First-principles data

zirconium substituting for molybdenum next to one hydrogen adatom in free-standing monolayer 2H-MoTe2
functional: HSE06
remark: the same atoms are lower as another defect; a lower bound, as the guest's own compounds aren't counted; not checked against measurements
E_f(q = 0) (Mo-rich, Zr from hcp Zr, H from H2 gas): -0.60 eV
E_f(q = 0) (Te-rich, Zr from hcp Zr, H from H2 gas): -1.60 eV

Cl adatom on a freestanding SnO monolayer
functional: r2SCAN+rVV10
remark: not checked against measurements
formation energy of the neutral defect relative to gas-phase Cl2: -0.79 eV

single Ta-for-W substitution in a freestanding 2H-WSe2 monolayer strained in plane to ε_xx = ε_yy = −2%
functional: HSE06
remark: depends on the cell's size; not checked against measurements
E_f(q=0), references bcc Ta and bcc W: -0.54 eV

freestanding monolayer h-BN with Ag substituted at the N site
functional: HSE06
remark: a lower bound, as the guest's own compounds aren't counted; not checked against measurements
ΔE_f, neutral charge state, B-rich, Ag supplied by fcc Ag: 5.96 eV
ΔE_f, neutral charge state, N-rich, Ag supplied by fcc Ag: 8.63 eV

Ni adatom on the S side of free-standing monolayer Janus 2H-MoSSe
functional: HSE06
remark: a hybrid suits the metal reservoir poorly; not checked against measurements
neutral defect formation energy referenced to fcc Ni: 1.42 eV

Al replacing one Sn atom in isolated 1L puckered SnSe
functional: HSE06
remark: not checked against measurements
neutral-state defect formation energy relative to fcc Al and α-Sn: -0.15 eV

S adatom on a freestanding 1T-phase PtSe2 monolayer
functional: HSE06
remark: depends on the cell's size; a hybrid suits the metal reservoir poorly; not checked against measurements
formation enthalpy of the neutral defect relative to α-S: 0.60 eV

hafnium substituting for molybdenum next to one hydrogen adatom in free-standing monolayer 2H-MoSe2
functional: HSE06
remark: the same atoms are lower as another defect; a lower bound, as the guest's own compounds aren't counted; not checked against measurements
E_f(q = 0) (Mo-rich, Hf from hcp Hf, H from H2 gas): -0.04 eV
E_f(q = 0) (Se-rich, Hf from hcp Hf, H from H2 gas): -2.35 eV

Al adatom on freestanding monolayer β-antimonene
functional: r2SCAN+rVV10
remark: depends on the cell's size; not checked against measurements
neutral defect formation energy referenced to fcc Al: 1.30 eV

Mn adatom defect in free-standing monolayer MoS2 (2H phase)
functional: HSE06
remark: a hybrid suits the metal reservoir poorly; not checked against measurements
formation enthalpy of the neutral defect relative to α-Mn: 1.82 eV